Task: estimate the transition-state theory on r2SCAN+rVV10 result for the etch step (*N)2(*NH)GeF + H2O(g) → (*N)2GeF(OH)···*NH2 (H2O adding across the Ge-N back bond (to *NH); Ge in place of the reacting Si atom) on β-Si3N4(0001) with a mixed termination of 6.0 NH2 nm⁻² and 6.0 NH nm⁻² (computational cell spanning 1.50 nm² in the surface plane) (remark: this method missed its lab check on barriers).
Answer: common logarithm of the rate in s⁻¹ per empty site for crossing the barrier from the gas at 1 Torr and 25 °C -11.2, common logarithm of the rate in s⁻¹ per empty site for crossing the barrier from the gas at 1 Torr and 250 °C -5.8, common logarithm of the rate in s⁻¹ per empty site for crossing the barrier from the gas at 1 Torr and 600 °C -2.7, log10 of the rate constant in s⁻¹ for reaction from the adsorbed state at 25 °C -8.9, log10 of the rate constant in s⁻¹ for reaction from the adsorbed state at 250 °C -0.4 and log10 of the rate constant in s⁻¹ for reaction from the adsorbed state at 600 °C 4.1

Q: What does transition-state theory on r2SCAN+rVV10 give for the etch step (*Si)2(*SiF)SiF + H2O(g) → (*Si)2SiF(OH) + *SiHF (H2O breaking the Si-Si dimer bond) on silicon (100) surface in the 2×1 reconstruction with one fluorine atom at each end of every dimer (computational cell spanning 1.18 nm² in the surface plane) (remark: this method missed its lab check on barriers)?
A: The common logarithm of the rate in s⁻¹ per empty site for crossing the barrier from the gas at 1 Torr and 25 °C is -8.5, the common logarithm of the rate in s⁻¹ per empty site for crossing the barrier from the gas at 1 Torr and 250 °C is -3.8, the common logarithm of the rate in s⁻¹ per empty site for crossing the barrier from the gas at 1 Torr and 600 °C is -1.3, the log10 of the rate constant in s⁻¹ for reaction from the adsorbed state at 25 °C is -6.8, the log10 of the rate constant in s⁻¹ for reaction from the adsorbed state at 250 °C is 1.2 and the log10 of the rate constant in s⁻¹ for reaction from the adsorbed state at 600 °C is 5.4.

Task: estimate the transition-state theory on r2SCAN+rVV10 result for the reaction PH3(g) → PH2* + H* (dissociative adsorption) at the two atoms of one dimer (bare Ge and bare Ge) on clean Si0.5Ge0.5(001)-(2×1) at the in-plane lattice constant of Si (−2.0% strain) (cell cross-section 2.36 nm² parallel to the surface) (remark: this method missed its lab check on barriers; one random arrangement of the alloy).
Answer: lg(r/s⁻¹) per free surface site, gas → TS, 1 Torr, 400 °C 3.1, lg(r/s⁻¹) per free surface site, gas → TS, 1 Torr, 600 °C 2.9, lg(r/s⁻¹) per free surface site, gas → TS, 1 Torr, 800 °C 2.9 and lg(r/s⁻¹) per free surface site, gas → TS, 1 Torr, 1000 °C 2.9

Task: estimate the transition-state theory on HSE06-D3(BJ)//r2SCAN+rVV10 result for the reaction N2(g) → N2* (addition to dangling bonds; one N atom bonds to each site) at an atom of a step's edge and a top atom bonded to it (bare C and bare Si) on otherwise H-terminated 4H-SiC(0001) with bilayer steps (cell cross-section 2.62 nm² parallel to the surface) (remark: r2SCAN+rVV10 missed its lab check on barriers).
Answer: lg(r/s⁻¹) per free surface site, gas → TS, 1 Torr, 1100 °C -2.1, lg(r/s⁻¹) per free surface site, gas → TS, 1 Torr, 1350 °C -1.4 and lg(r/s⁻¹) per free surface site, gas → TS, 1 Torr, 1600 °C -0.9

Task: estimate the transition-state theory on RPBE//r2SCAN+rVV10 result for the reaction Si2H6(g) → SiH3* + SiH3* (dissociative adsorption) at the two atoms of one dimer (bare Ge and bare Ge) on Cl-terminated Ge(001)-(2×1) except at the reaction site (cell cross-section 2.56 nm² parallel to the surface) (remark: r2SCAN+rVV10 missed its lab check on barriers; the saddle may be that of another motion).
Answer: lg(r/s⁻¹) per free surface site, gas → TS, 1 Torr, 300 °C -4.4, lg(r/s⁻¹) per free surface site, gas → TS, 1 Torr, 400 °C -3.5 and lg(r/s⁻¹) per free surface site, gas → TS, 1 Torr, 500 °C -2.8

Q: What does transition-state theory on HSE06-D3(BJ)//r2SCAN+rVV10 give for the etch step (*O)3SiF + HF(g) → (*O)2SiF2 + *OH (HF breaking the Si-O back bond, with a neighbouring group of the surface as the proton's relay) on SiO2 (amorphous, free surface OH: 1.4 nm⁻²) (central Si with r(Si–F) = 1.58 Å and r(Si–O) = 1.63, 1.63, 1.65 Å before reaction, scissile bond 1.63 Å, A_cell = 1.45 nm²) (remark: r2SCAN+rVV10 missed its lab check on barriers; one patch of a glass that a learned potential made; one site of one small amorphous model; other bonds change too; the surface is metastable, as it has a lower form)?
A: The common logarithm of the rate in s⁻¹ per empty site for crossing the barrier from the gas at 1 Torr and 25 °C is -17.0, the common logarithm of the rate in s⁻¹ per empty site for crossing the barrier from the gas at 1 Torr and 250 °C is -8.3, the common logarithm of the rate in s⁻¹ per empty site for crossing the barrier from the gas at 1 Torr and 600 °C is -3.7, the log10 of the rate constant in s⁻¹ for reaction from the adsorbed state at 25 °C is -13.9, the log10 of the rate constant in s⁻¹ for reaction from the adsorbed state at 250 °C is -2.6 and the log10 of the rate constant in s⁻¹ for reaction from the adsorbed state at 600 °C is 3.4.

Q: What does transition-state theory on ωB97M-V//r2SCAN+rVV10 give for the ligand transfer F* + SiCl4 → Cl* + SiFCl3, which hands Cl to a top Hf atom (originally bonded to 5 F and 1 O) on amorphous HfO2 with 6.7 F/nm² (simulation cell with a 1.19 nm² cross-section parallel to the surface) (remark: r2SCAN+rVV10 missed its lab check on barriers; one patch of a glass that a learned potential made; the surface is metastable, as it has a lower form)?
A: The log10 of the pseudo-first-order rate constant in s⁻¹ per free site, from the gas at 1 Torr and 150 °C is -1.8, the log10 of the pseudo-first-order rate constant in s⁻¹ per free site, from the gas at 1 Torr and 250 °C is -1.4, the log10 of the pseudo-first-order rate constant in s⁻¹ per free site, from the gas at 1 Torr and 350 °C is -1.0, the log10 of the rate constant (s⁻¹) from the adsorbed state at 150 °C is 2.0, the log10 of the rate constant (s⁻¹) from the adsorbed state at 250 °C is 3.8 and the log10 of the rate constant (s⁻¹) from the adsorbed state at 350 °C is 5.0.

Q: What does transition-state theory on rev-vdW-DF2//r2SCAN+rVV10 give for the reaction PH3(g) → PH2* + H* (dissociative adsorption) at the two atoms of one dimer (bare Si and bare Si) on clean Si(001)-(2×1) with one subsurface As atom just below the reaction site (cell cross-section 2.36 nm² parallel to the surface) (remark: r2SCAN+rVV10 missed its lab check on barriers)?
A: The lg(r/s⁻¹) per free surface site, gas → TS, 1 Torr, 400 °C is 4.4, the lg(r/s⁻¹) per free surface site, gas → TS, 1 Torr, 600 °C is 3.9, the lg(r/s⁻¹) per free surface site, gas → TS, 1 Torr, 800 °C is 3.7, the lg(r/s⁻¹) per free surface site, gas → TS, 1 Torr, 1000 °C is 3.5, the log10 of the rate constant in s⁻¹ from the adsorbed state at 400 °C is 7.4 and the log10 of the rate constant in s⁻¹ from the adsorbed state at 600 °C is 8.6.

Task: estimate the transition-state theory on rev-vdW-DF2//r2SCAN+rVV10 result for the reaction GeH4(g) + Cl* → H* + GeH3Cl(g) (exchange with a surface group; the two bonds swap partners) at a surface Si atom on Cl-covered Si0.75Ge0.25(001) 2×1 surface, epitaxially strained by −1.0% to match Si (cell cross-section 2.36 nm² parallel to the surface) (remark: not checked against measurements; one random arrangement of the alloy).
Answer: lg(r/s⁻¹) per free surface site, gas → TS, 1 Torr, 400 °C -7.6, lg(r/s⁻¹) per free surface site, gas → TS, 1 Torr, 600 °C -5.1, lg(r/s⁻¹) per free surface site, gas → TS, 1 Torr, 800 °C -3.5 and lg(r/s⁻¹) per free surface site, gas → TS, 1 Torr, 1000 °C -2.4

Q: What does transition-state theory on ωB97M-V//r2SCAN+rVV10 give for the etch step *TiF + HF(g) → *TiF-F + H (on 1 OH) (HF splitting its H-F bond; once the site has reacted with 1 HF) on bare anatase TiO2(001) (1.28 nm² cell) (remark: not checked against measurements; a barrierless path may exist; a lower path may exist)?
A: The log10 of the pseudo-first-order rate constant in s⁻¹ per free site, from the gas at 1 Torr and 250 °C is 0.7, the log10 of the pseudo-first-order rate constant in s⁻¹ per free site, from the gas at 1 Torr and 600 °C is 1.8, the log10 of the rate constant (s⁻¹) from the adsorbed state at 25 °C is -2.0, the log10 of the rate constant (s⁻¹) from the adsorbed state at 250 °C is 4.6 and the log10 of the rate constant (s⁻¹) from the adsorbed state at 600 °C is 8.2.

Q: What does transition-state theory on r2SCAN+rVV10 give for the reaction NH3(g) + CH3* → NH2* + CH4(g) (exchange with a surface group; the molecule's H atom bonds to the surface group's C atom, and the rest of the molecule stays on the surface) at a surface Al atom next to N on otherwise adsorbate-free GaN(10-10) surface (N-H at a neighbouring site, 1.32 nm² periodic surface cell) (remark: not checked against measurements)?
A: The lg(r/s⁻¹) per free surface site, gas → TS, 1 Torr, 700 °C is 3.7, the lg(r/s⁻¹) per free surface site, gas → TS, 1 Torr, 900 °C is 3.4, the lg(r/s⁻¹) per free surface site, gas → TS, 1 Torr, 1100 °C is 3.2, the log10 of the rate constant in s⁻¹ from the adsorbed state at 700 °C is 6.8, the log10 of the rate constant in s⁻¹ from the adsorbed state at 900 °C is 7.8 and the log10 of the rate constant in s⁻¹ from the adsorbed state at 1100 °C is 8.6.

Q: What does transition-state theory on ωB97M-V//r2SCAN+rVV10 give for the reaction H2(g) + C2H5* → H* + C2H6(g) (exchange with a surface group; the molecule's H atom bonds to the surface group's C atom, and the rest of the molecule stays on the surface) at a surface Ga atom on otherwise adsorbate-free GaN(11-20) surface (N-H at a neighbouring site, 1.14 nm² periodic surface cell) (remark: not checked against measurements)?
A: The lg(r/s⁻¹) per free surface site, gas → TS, 1 Torr, 700 °C is -5.2, the lg(r/s⁻¹) per free surface site, gas → TS, 1 Torr, 900 °C is -3.7 and the lg(r/s⁻¹) per free surface site, gas → TS, 1 Torr, 1100 °C is -2.6.

Task: estimate the transition-state theory on ωB97M-V//r2SCAN+rVV10 result for the ligand transfer Cl* + HCOOH → HCOO* + HCl, which hands HCOO to a top Ni atom (originally bonded to 5 Cl) on (10-14) NiCl2 (simulation cell with a 1.44 nm² cross-section parallel to the surface) (remark: r2SCAN+rVV10 missed its lab check on barriers; a lower path may exist; the products lie above the transition state).
Answer: log10 of the pseudo-first-order rate constant in s⁻¹ per free site, from the gas at 1 Torr and 150 °C -0.1, log10 of the pseudo-first-order rate constant in s⁻¹ per free site, from the gas at 1 Torr and 250 °C 0.1, log10 of the pseudo-first-order rate constant in s⁻¹ per free site, from the gas at 1 Torr and 350 °C 0.3, log10 of the rate constant (s⁻¹) from the adsorbed state at 150 °C 1.0, log10 of the rate constant (s⁻¹) from the adsorbed state at 250 °C 3.2 and log10 of the rate constant (s⁻¹) from the adsorbed state at 350 °C 4.8

Q: What does transition-state theory on ωB97M-V//r2SCAN+rVV10 give for the etch step *In + *OH + HBr(g) → *In-Br + H2O(g) (HBr turning OH into H2O, with its Br going to In; once the site has reacted with 1 HBr) on bare amorphous InGaZnO4 (1.16 nm² cell) (remark: not checked against measurements; one patch of a glass that a learned potential made; the reference surface relaxed to a lower form)?
A: The log10 of the pseudo-first-order rate constant in s⁻¹ per free site, from the gas at 1 Torr and 25 °C is 4.2, the log10 of the pseudo-first-order rate constant in s⁻¹ per free site, from the gas at 1 Torr and 250 °C is 3.3, the log10 of the pseudo-first-order rate constant in s⁻¹ per free site, from the gas at 1 Torr and 600 °C is 3.0, the log10 of the rate constant (s⁻¹) from the adsorbed state at 25 °C is 5.4, the log10 of the rate constant (s⁻¹) from the adsorbed state at 250 °C is 8.4 and the log10 of the rate constant (s⁻¹) from the adsorbed state at 600 °C is 10.0.

Q: What does transition-state theory on HSE06-D3(BJ)//r2SCAN+rVV10 give for the reaction O-AlMe2* + H2O → O-AlMe(OH)* + CH4 (co-reactant's ligand exchange; following O-H* + AlMe3 → O-AlMe2* + CH4; the grafted Al is bonded to one O and one OH of the surface) on hydroxylated α-Al2O3(0001), with 15.3 bridging OH per nm² (1.37 nm² cell) (remark: r2SCAN+rVV10 missed its lab check on barriers)?
A: The lg(r/s⁻¹) per free surface site, gas → TS, 1 Torr, 100 °C is 2.3, the lg(r/s⁻¹) per free surface site, gas → TS, 1 Torr, 200 °C is 2.1, the lg(r/s⁻¹) per free surface site, gas → TS, 1 Torr, 300 °C is 2.0, the lg(r/s⁻¹) per free surface site, gas → TS, 1 Torr, 400 °C is 2.0, the log10 of the rate constant in s⁻¹ from the adsorbed state at 100 °C is 4.4 and the log10 of the rate constant in s⁻¹ from the adsorbed state at 200 °C is 5.9.

Task: estimate the transition-state theory on RPBE//r2SCAN+rVV10 result for the ligand transfer F* + SiHCl(CH3)2 → Cl* + SiHF(CH3)2, which hands Cl to a top Ga atom (originally bonded to 3 F and 2 O) on F-terminated β-Ga2O3(010) (11.6 F/nm²) (simulation cell with a 1.37 nm² cross-section parallel to the surface) (remark: r2SCAN+rVV10 missed its lab check on barriers; the surface is metastable, as it has a lower form).
Answer: log10 of the pseudo-first-order rate constant in s⁻¹ per free site, from the gas at 1 Torr and 150 °C -14.4, log10 of the pseudo-first-order rate constant in s⁻¹ per free site, from the gas at 1 Torr and 250 °C -11.7 and log10 of the pseudo-first-order rate constant in s⁻¹ per free site, from the gas at 1 Torr and 350 °C -9.9

Q: What does transition-state theory on r2SCAN+rVV10 give for the etch step CH3F(g) → CH3 (on 1 Al and 2 Ni) + F (on 1 Al) (CH3F breaking its C-F bond) on bare NiAl(110) (0.92 nm² cell) (remark: not checked against measurements)?
A: The log10 of the pseudo-first-order rate constant in s⁻¹ per free site, from the gas at 1 Torr and 25 °C is -3.8, the log10 of the pseudo-first-order rate constant in s⁻¹ per free site, from the gas at 1 Torr and 250 °C is -0.6, the log10 of the pseudo-first-order rate constant in s⁻¹ per free site, from the gas at 1 Torr and 600 °C is 1.4, the log10 of the rate constant (s⁻¹) from the adsorbed state at 25 °C is 1.9, the log10 of the rate constant (s⁻¹) from the adsorbed state at 250 °C is 6.9 and the log10 of the rate constant (s⁻¹) from the adsorbed state at 600 °C is 9.6.

Q: What does transition-state theory on r2SCAN+rVV10 give for the reaction SiH4(g) → SiH3* + H* (dissociative adsorption; SiH3 goes to the P atom and H to the In atom) at two bonded surface atoms (bare In and bare P) on bare InP (110) surface (calculated in a cell of 1.47 square nanometers) (remark: this method missed its lab check on barriers)?
A: The log_10 r for barrier crossing from the gas phase (r in s⁻¹ per unoccupied site, p = 1 Torr, T = 400 °C) is -3.4, the log_10 r for barrier crossing from the gas phase (r in s⁻¹ per unoccupied site, p = 1 Torr, T = 550 °C) is -2.1, the log_10 r for barrier crossing from the gas phase (r in s⁻¹ per unoccupied site, p = 1 Torr, T = 700 °C) is -1.2, the log10 of the rate constant (s⁻¹) for reaction from the adsorbed state at 400 °C is 3.2, the log10 of the rate constant (s⁻¹) for reaction from the adsorbed state at 550 °C is 4.8 and the log10 of the rate constant (s⁻¹) for reaction from the adsorbed state at 700 °C is 5.9.

Q: What does transition-state theory on RPBE//r2SCAN+rVV10 give for the ligand transfer O* + SO2Cl2 → O-SO2Cl* + Cl*, which hands Cl to a top Zr atom (originally bonded to 6 O) on bare monoclinic ZrO2(-111) (1.33 nm² cell) (remark: not checked against measurements)?
A: The log10 of the pseudo-first-order rate constant in s⁻¹ per free site, from the gas at 1 Torr and 150 °C is -10.3, the log10 of the pseudo-first-order rate constant in s⁻¹ per free site, from the gas at 1 Torr and 250 °C is -8.2 and the log10 of the pseudo-first-order rate constant in s⁻¹ per free site, from the gas at 1 Torr and 350 °C is -6.8.

Q: What does transition-state theory on HSE06-D3(BJ)//r2SCAN+rVV10 give for the reaction H(g) + H* → H2(g) (abstraction by a radical) at a surface N atom on H-passivated AlN(000-1) (θ(H) = 3/4, in-plane cell area 1.00 nm²) (remark: r2SCAN+rVV10 missed its lab check on barriers)?
A: The lg(r/s⁻¹) per free surface site, gas → TS, 1 Torr, 1100 °C is 4.3, the lg(r/s⁻¹) per free surface site, gas → TS, 1 Torr, 1350 °C is 4.5 and the lg(r/s⁻¹) per free surface site, gas → TS, 1 Torr, 1600 °C is 4.7.

Q: What does transition-state theory on rev-vdW-DF2//r2SCAN+rVV10 give for the etch step CCl4(g) → CCl (on 1 Ir) + Cl (on 1 Ir) + 2 Cl (each on 3 Ir) (CCl4 breaking its C-Cl bond) on bare iridium (111) facet (simulation cell with a 1.02 nm² cross-section parallel to the surface) (remark: not checked against measurements; a structure isn't fully relaxed)?
A: The log10 of the pseudo-first-order rate constant in s⁻¹ per free site, from the gas at 1 Torr and 600 °C is 4.0, the log10 of the rate constant (s⁻¹) from the adsorbed state at 25 °C is 10.3, the log10 of the rate constant (s⁻¹) from the adsorbed state at 250 °C is 11.5 and the log10 of the rate constant (s⁻¹) from the adsorbed state at 600 °C is 12.1.

Q: What does transition-state theory on HSE06-D3(BJ)//r2SCAN+rVV10 give for the reaction In(CH3)3(g) → In(CH3)2* + CH3* (dissociative adsorption) at the two atoms of one dimer (bare As and bare As) on bare GaAs(001)-β2(2×4) (at a top dimer, A_cell = 2.55 nm²) (remark: r2SCAN+rVV10 missed its lab check on barriers)?
A: The lg(r/s⁻¹) per free surface site, gas → TS, 1 Torr, 400 °C is -2.9, the lg(r/s⁻¹) per free surface site, gas → TS, 1 Torr, 550 °C is -2.2, the lg(r/s⁻¹) per free surface site, gas → TS, 1 Torr, 700 °C is -1.6, the log10 of the rate constant in s⁻¹ from the adsorbed state at 400 °C is 3.4, the log10 of the rate constant in s⁻¹ from the adsorbed state at 550 °C is 5.1 and the log10 of the rate constant in s⁻¹ from the adsorbed state at 700 °C is 6.3.